Within DFT-r2SCAN, C18H15AgN4O4 (P-1) is found to have a r2SCAN band gap without spin-orbit coupling of 3.27 eV.